Computed values

According to r²SCAN+rVV10, a surface N atom (bonded to 2 H and 2 Si; donating 2 H bonds to N; 1.4 Å below the adsorbate-free surface's top heavy atom) beside the adsorbed product of the step N-WF5* + NH3 → N-WF4(NH2)* + HF (earlier: WF6 binds at N-H and loses F as HF) on (0001)-oriented β-Si₃N₄ with surface concentrations of 6.0 × 10¹⁴ NH₂/cm² and 6.0 × 10¹⁴ NH/cm² (0.67 nm⁻² coverage) (remark: the product may have lower forms) has a bond length N-H of 1.04 Å, a shortest bond length N-Si of 1.81 Å, a longest bond length N-Si of 1.83 Å and a shortest hydrogen-bond length from H to its acceptor (donated to N) of 1.85 Å.